Computed values

According to HSE12s, Zn_Ag in orthorhombic Ba5Ag2Sn [Fmmm] (1/8 substitution) has a density of states within about 0.4 eV of the Fermi energy of 0.844 states/eV per atom.

According to r2SCAN+rVV10, HfTiNb2Co2Si4 [Cm] has a density of states within about 0.4 eV of the Fermi energy of 0.557 states/eV per atom and a HfNbCoSi2–TiNbCoSi2 mixing energy (C2/m endmembers as reference) of 3.928 meV/atom.

At the DFT (r2SCAN) level, neutral v_Cu in monoclinic CuNi3Sn2Sb [Cm] (35 atoms per supercell) shows a density of states within about 0.4 eV of the Fermi energy of 0.453 states/eV per atom.

At the DFT (r2SCAN) level, Pd_Rh (site 2 of 3) in orthorhombic La2Rh4AgAs3 [C222] (1/12 substitution) shows a density of states within about 0.4 eV of the Fermi energy of 0.543 states/eV per atom.

At the HSE12 level, monoclinic Pt2S2SeTe [Cm] (remark: doubtful: the average over energy may be far from the value at the Fermi level itself, and can even change the other way) shows a density of states within about 0.4 eV of the Fermi energy of 0.053 states/eV per atom.

At the DFT (LDA) level, N_B (next to 5 B and 1 C) in rhombohedral B13C2 [R-3m] (1/52 substitution) shows a density of states within about 0.4 eV of the Fermi energy of 0.168 states/eV per atom.

At the hybrid DFT (HSE06) level, neutral C_i in tetragonal Ba2MgCu3As4 [P-4m2] (30 atoms per supercell) shows a density of states within about 0.4 eV of the Fermi energy of 0.209 states/eV per atom.

At the DFT (r2SCAN) level, Sn_Au in L10 AuCu [P4/mmm] (1/16 substitution) shows a density of states within about 0.4 eV of the Fermi energy of 0.274 states/eV per atom.

According to DFT (r2SCAN), tetragonal La2H5 [I41/amd] has a density of states within about 0.4 eV of the Fermi energy of 0.174 states/eV per atom.

At the DFT (r2SCAN) level, W_Ta in cubic ScTaRuFe [F-43m] (1/8 substitution) shows a density of states within about 0.4 eV of the Fermi energy of 0.489 states/eV per atom.

At the DFT-PBEsol level, tetragonal Mn3CuAl4 [P4/mmm] shows a density of states within about 0.4 eV of the Fermi energy of 0.522 states/eV per atom, a near-EF spin polarization of -31.49 % and a highest spin moment of any atom of 2.282 μB.

According to rev-vdW-DF2, Pd_Hf in CdI2-type hafnium ditelluride (1/9 substitution) has a density of states within about 0.4 eV of the Fermi energy of 0.339 states/eV per atom.

According to DFT (r2SCAN), neutral N_i in hexagonal Ta2Nb2VN5 [P-6m2] (40 atoms per supercell) has a density of states within about 0.4 eV of the Fermi energy of 0.145 states/eV per atom.

According to DFT (r2SCAN), monoclinic Ti8Ir2Ga [C2/m] has a density of states within about 0.4 eV of the Fermi energy of 0.986 states/eV per atom.

At the DFT (LDA) level, a neutral Ni-on-Si antisite in Sc3NiGa3Si2 [P31m] (27-atom cell) shows a density of states within about 0.4 eV of the Fermi energy of 0.419 states/eV per atom.

At the vdW-DF-cx level, a neutral Co-on-Zn antisite in Sc4CoZnGa2 [R-3m] (32-atom cell) shows a density of states within about 0.4 eV of the Fermi energy of 0.603 states/eV per atom, a near-EF spin polarization of 1.20 %, a M_tot per cell of 2.78 μB and a highest spin moment of any atom of 1.008 μB.

At the SCAN+rVV10 level, neutral v_Au (next to 4 Au, 3 Cu and 5 Pd) in monoclinic Pd3Au4Cu [C2/m] (32 atoms per supercell) (remark: doubtful: the average over energy may be far from the value at the Fermi level itself, and can even change the other way) shows a density of states within about 0.4 eV of the Fermi energy of 0.622 states/eV per atom.

At the EV93 level, rhombohedral ordered Zr0.5Ti0.5F3 [R-3m] shows a density of states within about 0.4 eV of the Fermi energy of 0.477 states/eV per atom and a highest spin moment of any atom of 1.418 μB.

At the hybrid DFT (HSE06) level, Ta_Hf in monoclinic CaY2HfAs4 [P2/m] (1/4 substitution) shows a density of states within about 0.4 eV of the Fermi energy of 0.129 states/eV per atom.

According to DFT (r2SCAN), orthorhombic Ba3Sr5Mg [Imm2] has a density of states within about 0.4 eV of the Fermi energy of 1.209 states/eV per atom and a Ba8Mg–Sr8Mg mixing energy (I4/mmm endmembers as reference) of 8.108 meV/atom.

At the TM level, Nb3WAl2C2 [P3m1] shows a density of states within about 0.4 eV of the Fermi energy of 0.376 states/eV per atom.

At the DFT (r2SCAN) level, Ga substituting for Sn in NpIrSn [P-62m] (16.7% Ga) shows a density of states within about 0.4 eV of the Fermi energy of 0.866 states/eV per atom, a near-EF spin polarization of 48.45 %, a M_tot per cell of 20.78 μB and a highest spin moment of any atom of 3.587 μB.

At the hybrid DFT (HSE06) level, Ag_Au (7-fold site) in monoclinic Au4Sn2Sb [P21/m] (1/16 substitution) shows a density of states within about 0.4 eV of the Fermi energy of 0.363 states/eV per atom.

According to SCAN+rVV10, tetragonal HfZrGe2As2 [P4mm] has a density of states within about 0.4 eV of the Fermi energy of 0.314 states/eV per atom.

According to DFT-PBEsol, N substituting for O (site 1 of 2) in Cu4O3 [I41/amd] (8.33% N) has a density of states within about 0.4 eV of the Fermi energy of 0.399 states/eV per atom, a near-EF spin polarization of -0.34 %, a M_tot per cell of 2.237 μB and a highest spin moment of any atom of 0.320 μB.

At the AM05 level, W_Ta in rhombohedral Ta2CoAl3 [R-3m] (1/8 substitution) shows a density of states within about 0.4 eV of the Fermi energy of 0.711 states/eV per atom.

According to DFT-PBEsol, tetragonal TaNb14Mo [P4/mmm] has a density of states within about 0.4 eV of the Fermi energy of 1.333 states/eV per atom.

According to hybrid DFT (HSE06), tetragonal Ni12ZnSb3 [P4/mmm] has a density of states within about 0.4 eV of the Fermi energy of 0.387 states/eV per atom, a Voigt–Reuss–Hill shear modulus of 82.70 GPa, a modulus of elasticity (Hill average) of 216.1 GPa, an elastic constant C11 of 286.5 GPa, an elastic constant C12 of 128.7 GPa and an elastic constant C13 of 145.7 GPa.

At the DFT (LDA) level, neutral Ir_Zn in tetragonal IrRh6Zn [P4/mmm] (32 atoms per supercell) shows a density of states within about 0.4 eV of the Fermi energy of 1.107 states/eV per atom.

According to vdW-DF3-opt2, Au_Pt in C15 LaPt2 (1/16 substitution) has a density of states within about 0.4 eV of the Fermi energy of 0.534 states/eV per atom.

According to r2SCAN+SOC, tetragonal ZrIr2In [P4/mmm] has a density of states within about 0.4 eV of the Fermi energy of 0.365 states/eV per atom.

At the optPBE-vdW level, tetragonal MnAu7 [I4/mmm] shows a density of states within about 0.4 eV of the Fermi energy of 0.442 states/eV per atom and a highest spin moment of any atom of 4.034 μB.